1. AlV$_{5}$ [C2/m, monoclinic], Ta-for-vanadium substitution (site 2 of 3), 1 in 20: mBEEF (remark: doubtful: it includes the strain energy of another functional's geometry) substitution energy 0.15 eV
2. AuCaPd$_{3}$ [Imma, orthorhombic], neutral Pd vacancy (next to 2 Au, 1 Ca and 6 Pd), 30-atom cell: r²SCAN density of states within about 0.4 eV of the Fermi level 0.500 states/eV per atom